When Cu3TiBr2F6 [C2/m] is calculated with r2SCAN+U, the μ_0M is 0.053 T and the Fermi-level spin polarization is -100 %.
We ran DFT (r2SCAN) on BaPd₅Sb₂ [#71] and found that its ε_2^inter(0.5 eV) is 81, its ε_2^inter(0.75 eV) is 31, its ε_2^inter(1 eV) is 23, its ε_2^inter(1.25 eV) is 19, its ε_2^inter(1.5 eV) is 17 and its ε_2^inter(2 eV) is 14.
We ran DFT (r2SCAN) on CaIn₆Sn [#123] and found that its shear modulus is 9.0 GPa, its elastic modulus is 25.1 GPa, its Poisson's ratio σ is 0.40, its mass density is 6.64 g cm⁻³, its bulk modulus is 40.5 GPa and its universal elastic anisotropy (A_U) is 2.5.
When CsGaBr3 [P21/c] is calculated with r2SCAN+rVV10, the average volume per atom is 36.9 Å³ per atom.
When VCr [#221] is calculated with DFT (r2SCAN) (remark: metallic, and in good metals electrons carry most of the heat), the B/G ratio is 2.01, the longitudinal acoustic velocity is 5.81 km/s, the shear-wave speed c_s is 3.18 km/s, the Debye velocity is 3.54 km/s, the Debye temperature θ_D is 452 K and the minimal lattice thermal conductivity (k_min) is 1.2 W/(m K).
When V₆MnIn [#200] is calculated with DFT (r2SCAN), the μ_0M is 0.038 T and the Fermi-level spin polarization is -1 %.
We ran DFT (r2SCAN) on Ni₃Zn₂In [#123] and found that its bulk modulus K is 156 GPa.
When Pd₅Al [#62] is calculated with DFT (r2SCAN), the electronic density of states at the Fermi level N(E_F) is 0.55 per eV per atom.
We ran r2SCAN+rVV10 on NiTh₆Cl₁₅ [#229] and found that its E_form is -2.20 eV per atom.
We ran r2SCAN+rVV10 on Li₃Sm₂YTe₆ [#12] and found that its E_form is -1.53 eV per atom.
When SrLaPd4 [F-43m] is calculated with DFT (r2SCAN), the ε_2^inter(0.5 eV) is 12, the ε_2^inter(0.75 eV) is 21, the ε_2^inter(1 eV) is 32, the ε_2^inter(1.25 eV) is 34, the ε_2^inter(1.5 eV) is 29 and the ε_2^inter(2 eV) is 21.
We ran DFT (r2SCAN) on half-Heusler HfRhSb and found that its convex hull distance ΔE_hull is 0.0 meV per atom, its E_coh is 5.84 eV per atom, its mass density is 10.89 g cm⁻³ and its formation energy E_f calculated with spin–orbit coupling (SOC) is -1.053 eV per atom.
We ran DFT (r2SCAN) on ScHfFe₄ [#216] and found that its ε_2^inter(3 eV) is 14 and its ε_2^inter(5 eV) is 8.1.
When MgAu₆Ge [#123] is calculated with DFT (r2SCAN), the R(450 nm) is 54 %, the R(550 nm) is 66 %, the R(633 nm) is 71 % and the R(650 nm) is 72 %.
We ran r2SCAN+rVV10 on C₂₃H₂₂BrN₃O₃ [#1] and found that its hole mass 8° off the a-axis is 8.5 m_0 and its effective hole mass 12° away from the [01−1] direction is 23 m_0.
When FrTiI₃ [#12] is calculated with hybrid DFT (HSE06), the calculated energy band gap is 2.35 eV.